* Tl2SrCu2F7 in No. 139: HSE06 hybrid DFT computed least direct gap 0.44 eV
* SiOF2 in P21: r²SCAN+rVV10 energy above hull 20 meV/atom, cohesive energy 5.63 eV/atom, density 2.58 g/cm³
* Cs2Ce2Se3S in No. 156: r²SCAN+rVV10 computed band gap 0.90 eV
* La5NiSn2 in No. 55: r2SCAN meta-GGA mean Bader charge (La) 1.13 e, mean Bader charge (Ni) -1.80 e, mean Bader charge (Sn) -1.91 e